Computed values

a-Al0.9B0.1O0.6N0.6 gate dielectric on GaN | r2SCAN (remark: a learned potential made the glass) | density of the insulating layer 2.80 g/cm^3 | electronic contribution to the insulator's dielectric constant 3.37
PtSi (101)/ScGe (111) interface | r2SCAN+rVV10 | interfacial work of separation 2.53 J/m² | shortest interatomic distance across the interface 2.41 Å | contact potential difference (CPD) 0.906 eV